DFT results

Q: What does EAM (force field) give for MoNiAl (P-6m2, No. 187)?
A: The volume is 15 Å^3/atom.

Q: What does r2SCAN+rVV10 give for Be2SnSiP4 (I-4)?
A: The calculated band gap is 1.1 eV.

Q: What does BEEF-vdW give for LaPdHgGa2 (I-4m2, No. 119)?
A: The near-Fermi-level density of states (DOS, window half-width ≈ 0.2 eV) is 0.678 states/eV per atom.

Q: What does r2SCAN+D3(BJ)-ATM give for HfPd6Zn (P4/mmm, No. 123) (biaxially strained by +1.5% in the (001) plane)?
A: The near-Fermi-level density of states (DOS, window half-width ≈ 0.2 eV) is 0.701 states/eV per atom, the strain energy is 2.439 meV/atom and the half-trace of the in-plane stress tensor (compression negative) is 1.851 GPa.

Task: estimate the PBEsol+D3+SOC result for InAlPSb (R3m).
Answer: near-Fermi-level density of states (DOS, window half-width ≈ 0.2 eV) 0.068 states/eV per atom

Q: What does PET-MAD-S 1.6 (machine-learned potential) give for SrAg2Ga2 (I4/mmm, No. 139) (remark: doubtful: it relaxed to a cell whose proportions differ from the given one's by over 8%)?
A: The lowest Γ-point phonon frequency excluding acoustic modes (imaginary reported as negative) is 60.47 cm^-1.

Q: What does SCAN give for Ti2PtPdCu2Al2 (P-4m2, No. 115)?
A: The calculated band gap is 0.0 eV.

Q: What does DFT (r2SCAN) give for LuCu4In (F-43m, No. 216) (under biaxial strain of +3.6% in the (001) plane, other dimensions fixed)?
A: The mean nearest-neighbor separation is 2.688 Å, the shortest Lu–neighbor distance in the first coordination shell is 2.983 Å and the d_max from Lu to its first coordination shell is 3.151 Å.

Q: What does DFT (r2SCAN) give for Sr2PdGa3 (Pmm2, No. 25)?
A: The resistivity ρ at 300 K is 35 μΩ cm.

Task: estimate the vdW-DF-cx result for SrAgF4 (I4/mcm, No. 140) (remark: doubtful: it includes the strain energy of another functional's geometry).
Answer: formation energy -2.6 eV atom⁻¹

Q: What does MEAM (force field) give for aluminium nitride (AlN) (Fm-3m, No. 225) (biaxially strained by -1% in the (111) plane)?
A: The strain energy is 3.919 meV/atom and the half-trace of the in-plane stress tensor (compression negative) is -7.528 GPa.

Task: estimate the DFT (r2SCAN) result for CsH2N (Cm, No. 8).
Answer: lowest Γ-point phonon frequency excluding acoustic modes (imaginary reported as negative) 69.33 cm^-1, relative permittivity εr (electronic contribution, averaged over directions) 2.676 and long-wavelength refractive index n∞ averaged over polarisation directions 1.636

Q: What does SevenNet-0 (machine-learned potential) give for ordered InP0.5As0.5 (P3m1, No. 156) (biaxially strained by -2.4% in the (0001) plane)?
A: The lowest Γ-point phonon frequency excluding acoustic modes (imaginary reported as negative) is 28.67 cm^-1.

Task: estimate the hybrid DFT (HSE06) result for Na3HF2 (Immm, No. 71).
Answer: calculated Eg (direct) 6.897 eV

Q: What does DFT (r2SCAN) give for ordered SrZn1.5Cd0.5O3 (C2, No. 5) (remark: without LO-TO splitting)?
A: The top zone-centre optical mode is 623 cm^-1.

Task: estimate the PET-OMat-S (machine-learned potential) result for Ag2InBS4 (I-4) (+2% biaxial strain in the (001) plane).
Answer: strain energy 3.143 meV/atom and half-trace of the in-plane stress tensor (compression negative) 1.192 GPa

Task: estimate the DFT (LDA) result for KNa2SbO4 (I-42m).
Answer: volume 15 Å^3/atom

Q: What does hybrid DFT (HSE06) give for TaNb2Mo2Rh (I4mm) (at 12 GPa)?
A: The near-Fermi-level density of states (DOS, window half-width ≈ 0.4 eV) is 0.452 states/eV per atom.

Q: What does DFT (PBEsol) give for ZrCoNiZn (F-43m, No. 216)?
A: The formation energy is -0.3 eV atom⁻¹.

Task: estimate the DFT (PBEsol) result for GaAl2N3 (Immm) (+0.75% biaxial strain in the (010) plane).
Answer: volume 9 Å^3/atom

Task: estimate the Hartree-Fock result for LiFeHf2O6 (R3, No. 146) (in the unit cell of LiFeTi2O6).
Answer: maximum local spin moment 4.542 μ_B

Task: estimate the DFT (LDA) result for InSiS3 (P-31m, No. 162) (remark: doubtful: it includes the strain energy of another functional's geometry).
Answer: formation energy -0.7 eV atom⁻¹

Task: estimate the r2SCAN+SOC result for MAX-phase Ti2GaN (in the unit cell of Ti2AlN).
Answer: calculated band gap 0.0 eV

Task: estimate the SOGGA11 result for Cd3SSe2 (Cmc2_1, No. 36).
Answer: formation energy -0.6 eV atom⁻¹

Q: What does DFT (PBEsol) give for MoCu2 (C2/c) (remark: without LO-TO splitting)?
A: The top zone-centre optical mode is 267 cm^-1.

Task: estimate the DFT (LDA) result for Bi2ScAlO6 (R3, No. 146).
Answer: average electron effective mass 0.55 m_0

Q: What does SCAN+rVV10 give for Sn5Se3Te2 (Immm)?
A: The volume is 29 Å^3/atom.

Q: What does BLYP give for Mo4Ir3Rh (I4/mmm) (remark: doubtful: it includes the strain energy of another functional's geometry)?
A: The energy of mixing ΔE_mix (reference states: MoIr and MoRh, both in space group P4/mmm) is -4.532 meV/atom.

Q: What does DFT (PBEsol) give for Ti2CuZn (I4/mmm) (remark: without LO-TO splitting)?
A: The top zone-centre optical mode is 292 cm^-1.

Task: estimate the PET-OMAD-S (machine-learned potential) result for Sn2Ge3Si3 (Pm).
Answer: volume 24 Å^3/atom

Q: What does vdW-DF-cx give for KCuO (I4/mmm, No. 139) (biaxially strained by -3% in the (001) plane)?
A: The calculated Eg (direct) is 1.438 eV.

Q: What does DFT (r2SCAN) give for Ge3Si (Pmma) (-3% biaxial strain in the (010) plane)?
A: The strain energy is 23.90 meV/atom and the half-trace of the in-plane stress tensor (compression negative) is -5.971 GPa.